DFT results

Formula, Case, Functional, Remark, Mean Cl-Al ICOHP (added Cl bonded to 1 Al) [eV], Mean Cl-Al bond order ICOBI (added Cl bonded to 1 Al)
"HCl-modified AlN(0001) (6.0 HCl adsorbed per nm², top Al initially 75% NH2-capped and 25% NH3-capped)", 1.00 nm² surface cell, r²SCAN+rVV10, from a provisional projection; the polar slab has an unscreened field, -6.34, 0.70